DFT results

r2SCAN predicts that CaCu4As2 (R-3m) has a cell volume per atom of 16 Å³/atom.